## ferroelectric orthorhombic hafnium oxide, Al–N defect pair (Al_Hf–N_O), charge -1, spin 1/2, on the O site with 3 Hf at a mean 2.10 Å, about C1 symmetry, nucleus: Al with 5 O at 1.92 to 2.09 Å and 1 N at 1.97 Å, part of the defect, 1.97 Å from the atom with the most spin
HSE06 results
remark: the electron may be partly the host's own; the isotropic part lacks core polarization
principal ²⁷Al hyperfine value (smallest in size): -35.4 MHz
principal ²⁷Al hyperfine value (middle in size): -37.9 MHz
principal ²⁷Al hyperfine value (largest in size): -38.1 MHz

## corundum (alumina), Ga–vacancy defect pair (Ga_Al–v_O), charge +1, spin 1/2, about C1 symmetry, nucleus: Al with 5 O at 1.83 to 1.94 Å, 3.3 Å from the atom with the most spin
HSE06 results
remark: this charge is never the stable one; the isotropic part lacks core polarization
principal ²⁷Al hyperfine value (smallest in size): 61.0 MHz
principal ²⁷Al hyperfine value (middle in size): 61.1 MHz
principal ²⁷Al hyperfine value (largest in size): 86.1 MHz